{"compound": "P_C–H complex near the interface between SiO2 and the polar faces of 4H-SiC", "system": "at a depth of 3.8 Å in 4H-SiC, measured from interface 1 between its Si face (0001) and SiO2", "method": "HISS", "remark": "one site in one model; not checked against measurements", "energy required to remove the H atom to a free neutral atom at fixed defect charge +1 [eV]": -0.63}
{"compound": "clean β-Si3N4(0001) slab", "system": "N atom (in C6H14NSi; bonded to 2 C and Si) of reacted SiH3(NiPr2) (split into C6H14NSi (on N and Si), H (on Si) and 2 × H (on N)), adsorbate coverage of 0.67 per nm²", "method": "PBEsol ΔSCF on r2SCAN+rVV10 geometries", "remark": "its lab check passed, but had no case like this; the surface is metastable, as it has a lower form; other products may be lower", "binding energy E_b of the nitrogen 1s level with respect to the vacuum level of the surface without adsorbates (calibrated to one measured line) [eV]": 403.61, "E_B(N 1s) − E_B(substrate N 1s) [eV]": 0.80}